We ran scalar-relativistic r2SCAN on an isolated neutral H–Ta atom pair (lowest electronic state found) and found that its energy of the next electron configuration found above the lowest (0.07 Å apart) is 0.86 eV, its energy of the next electron configuration found above the lowest (0.1 Å apart) is 0.84 eV, its energy of the next electron configuration found above the lowest (0.125 Å apart) is 0.78 eV, its energy of the next electron configuration found above the lowest (0.15 Å apart) is 0.70 eV, its energy of the next electron configuration found above the lowest (0.2 Å apart) is 0.56 eV and its energy of the next electron configuration found above the lowest (0.25 Å apart) is 0.52 eV. We ran detailed balance with unit sticking on r2SCAN+rVV10//rev-vdW-DF2 on POF3 on Ru(0001) (remark: the same calculation in rev-vdW-DF2 missed its lab check on binding energies; some starts fell apart, so it may be short-lived) and found that its log10 of the desorption rate constant in s⁻¹ (200 °C) is 5.5, its log10 of the desorption rate constant in s⁻¹ (300 °C) is 7.4 and its log10 of the desorption rate constant in s⁻¹ (400 °C) is 8.6. We ran scalar-relativistic MP2 on an isolated neutral As–La atom pair (lowest electronic state found, classical scattering by the repulsive part of the potential, by centre-of-mass energy) (remark: not checked against measurements) and found that its momentum-transfer cross section (at 100 eV) is 5.25 Å², its momentum-transfer cross section (at 300 eV) is 3.23 Å², its momentum-transfer cross section (at 1000 eV) is 1.76 Å² and its momentum-transfer cross section (at 3000 eV) is 0.924 Å². We ran LDA on layered hexagonal GaN alloyed with Ca and Ge (16.7% and 16.7% of the cation sublattice, respectively), flat layers imposed (stress-free, one quasi-random Ga32Ca8Ge8N48 cell) (remark: not checked against measurements) and found that its lattice constant a is 3.402 Å and its lattice constant c is 4.569 Å. When the reaction HBr(g) → HBr(surface, split or whole) on HBr/Ge(100) at a coverage of 6.3 HBr per nm², starting from the clean p(2×2) buckled-dimer surface (1.28 nm² cell) is calculated with r2SCAN+rVV10 (remark: this method missed its lab check on metals; a rebuilt layer, which a real surface needn't reach), the mean reaction energy (from zero up to this coverage) is -1.40 eV and the mean reaction energy (from 4.7 per nm² up to this coverage) is -0.58 eV. We ran rev-vdW-DF2 on HI(a) + O(a) → OH(a) + I(a) on Mo(321) (remark: not checked against measurements) and found that its reaction energy (each species adsorbed separately) is -1.69 eV. We ran transition-state theory on optB88-vdW//r2SCAN+rVV10 on the reaction O-H* + RuCp2 → O-Ru(C5H5)* + CpH (RuCp2 = bis(cyclopentadienyl)ruthenium) at a full inhibitor layer of (dimethylamino)trimethylsilane (bound by SiMe3(NMe2) + H* → SiC3H9* + C2H7N; 2.8 per nm²) on a-SiO2 with a surface OH coverage of 4.1 per nm² (1.45 nm² cell, gas at 10 Pa) (remark: not checked against measurements; one patch of a glass that a learned potential made; the slab has a lower form; with estimated vibrations) and found that its Arrhenius activation energy of the reaction from the adsorbed state (250 °C) is 3.73 eV, its log10 of the rate constant of the reaction from the adsorbed state in s⁻¹ (250 °C) is -24.4, its log10 of the reverse rate constant in s⁻¹ (250 °C) is 4.5 and its log10 of the reaction probability per collision (250 °C) is -34.9. We ran r2SCAN+rVV10 on monolayer GeSe in the SnS structure (at -2% strain along the zigzag axis with the other axis held, in a form with the polar displacement turned along the zigzag axis, on the polar form's lattice) (remark: not checked against measurements; the gap closes away from the polar form, so it's sensitive to the k-mesh) and found that its energy relative to the polar form is 557.68 meV per 4-atom cell. We ran RPBE//r2SCAN+rVV10 on the reaction La* + 3 F* + 2 Si(CH3)3(OCH3)(g) → La vacancy + LaF(OCH3)2(g) + 2 SiF(CH3)3(g) at a top La atom (originally bonded to 9 F) on LaF3(0001) surface (1.33 nm² cell) (remark: r2SCAN+rVV10 missed its lab check on which materials etch) and found that its overall reaction energy per atom removed is 3.15 eV. We ran r2SCAN with semicore states on an O atom (bonded to 1 In and 3 Zn at 1.97 to 2.26 Å) in amorphous In-Zn-O with In:Zn = 1:3 (defect-free, quenched sample 1) (remark: such values missed their lab check; a learned potential made the glass) and found that its quadrupole coupling C_Q of ¹⁷O is -3.24 MHz. We ran transition-state theory on rev-vdW-DF2//r2SCAN+rVV10 on tricarbonyl(cycloheptatriene)molybdenum adsorbed on a full inhibitor layer of acetic acid (bound by AcOH → C2H3O2* + ½ H2; 7.4 per nm²) on bare W(110) (1.48 nm² cell, gas at 10 Pa) (remark: not checked against measurements; with estimated vibrations) and found that its log10 of the equilibrium fractional coverage by the intact molecule, ignoring reactions (250 °C) is -9.4. When an Al monovacancy in nickel monoaluminide (NiAl) (#221) is calculated with PBEsol (remark: the same calculation in r2SCAN missed its lab check on diffusion in compounds; its lowest form is Ni vacancy plus Ni on Al's site), the migration barrier is 1.97 eV, the activation energy of diffusion, formation plus migration (stoichiometric crystal at 300 °C) is 3.23 eV and the migration barrier counted from the lowest metastable state on its path is 1.38 eV. When F on O's site in amorphous In-Ga-Zn oxide (In:Ga:Zn = 10:1:1) (at an O site originally bonded to Ga at 1.87 Å, In at 2.19 Å, In at 2.31 Å) is calculated with HSE06 (relaxed in HSE06) (remark: a learned potential made the glass; not checked against measurements; one site in one model), the reaction energy of filling the O vacancy (negative if favourable) (from ½F2, charge 0 when empty and +1 when filled, Fermi level at the conduction band minimum) is -5.21 eV and the reaction energy of filling the O vacancy (negative if favourable) (from ½F2, charge +2 when empty and +1 when filled, Fermi level at the conduction band minimum) is -4.37 eV. When the solute Pb on the (100) surface of Cu (Fm-3m) (unreconstructed, with the step along [011], on the vicinal (9 -1 1) surface with terraces 11.4 Å wide, one Pb per 7.6 Å of step, with Pb in place of a top-layer Cu atom at the step's foot) is calculated with PBEsol, the height above the unrelaxed step edge is -0.56 Å, the offset from the unrelaxed step edge towards the lower terrace is 1.92 Å and the shortest Pb-Cu distance is 2.50 Å. When an N atom (bonded to 2 H and C, and to Si of the surface) of intact adsorbed tBuNH2 on Si(100)-p(2×2) (clean, buckled dimers) (coverage 0.85 per nm²) is calculated with r2SCAN on r2SCAN+rVV10 geometries, the Bader charge of N (ground state) is -1.35 e, the Bader charge of N (with the core hole, counting its charge) is -1.40 e and the adsorbate's gain of Bader electrons with the core hole (which overstates the charge transfer) is 0.25. We ran r²SCAN on a substitutional Cr impurity at the Ge site in hexagonal germanium dioxide and found that its unpaired electrons (charge +2) is 0.0, its unpaired electrons (charge +1) is 1, its unpaired electrons (charge 0) is 2, its unpaired electrons (charge -1) is 3, its local moment on the Cr atom (charge +1, in its PAW sphere) is 0.92 μB and its local moment on the Cr atom (charge 0, in its PAW sphere) is 1.74 μB. We ran HSE06 on r2SCAN geometries on a Ga atom (bonded to 5 O at 1.83 to 2.05 Å) in amorphous In-Ga-O with In:Ga = 2:1 (defect-free, quenched sample 1) (remark: such values missed their lab check; a learned potential made the glass; the sign means little, as η is near 1) and found that its quadrupole coupling C_Q of ⁷¹Ga is 13.6 MHz. We ran transition-state theory on r2SCAN+rVV10 on the reaction Ta-O + NH3 → Ta-NH2 + H-O of one molecule with one Ta-O bond in vitreous Ta2O5 (at one 2.13 Å bond picked as typical, with the attacked Ta bonded to 6 O, and the leaving O to 3 Ta at angles of 98° and 147° to the bond) (remark: not checked against measurements; a learned potential made the glass; rough, as the saddle's unstable mode wasn't resolved; the attacked bond doesn't fully break; no tunnelling or back reaction) and found that its log10 of the prefactor in s⁻¹ (including the zero-point term, 25 °C) is 14.0, its log10 of the prefactor in s⁻¹ (including the zero-point term, 400 °C) is 13.4 and its log10 of the prefactor in s⁻¹ (including the zero-point term, 900 °C) is 13.3. We ran r2SCAN+rVV10 on the reaction IMe → C5H8N2* (in which its C bonds to the surface's N; IMe = 1,3-dimethylimidazol-2-ylidene) on clean TiN(100) surface (1.16 nm² cell) (remark: this method missed its lab check on barriers) and found that its activation barrier (from the adsorbed state) is 0.86 eV and its transition-state energy (relative to the separated reactants) is -0.72 eV. When a substitutional Na impurity at the B site in h-boron nitride (#194) is calculated with HSE06, the distance from the Na atom to its nearest neighbour, N (charge -2) is 2.13 Å and the displacement of the Na atom from the lattice site (charge -2) is 0.97 Å. When the reaction CCHCHCCO* → CCHCHC* + CO* on Rh(211) is calculated with RPBE//rev-vdW-DF2, the activation barrier from the adsorbed reactant is 0.66 eV. We ran scalar-relativistic LDA on an isolated pair of neutral Kr and I atoms (lowest electronic state found, head-on collision, by centre-of-mass energy) (remark: not checked against measurements) and found that its distance of closest approach (at 1000 eV) is 0.691 Å and its distance of closest approach (at 3000 eV) is 0.4846 Å. When an isolated pair of neutral Mg and Mn atoms (lowest electronic state found, head-on collision, by centre-of-mass energy) is calculated with scalar-relativistic Hartree-Fock (remark: not checked against measurements), the distance of closest approach (at 1000 eV) is 0.425 Å and the distance of closest approach (at 3000 eV) is 0.2773 Å. We ran scalar-relativistic r2SCAN on an isolated neutral Te–Hf atom pair (lowest electronic state found, spin-unrestricted) (remark: spin-contaminated, so the true ground state's may differ) and found that its net number of unpaired spins (0.4 Å apart) is 0.00, its net number of unpaired spins (0.5 Å apart) is 0.00, its net number of unpaired spins (1.4 Å apart) is 2, its net number of unpaired spins (1.5 Å apart) is 2, its net number of unpaired spins (1.8 Å apart) is 0.00 and its net number of unpaired spins (2 Å apart) is 0.00.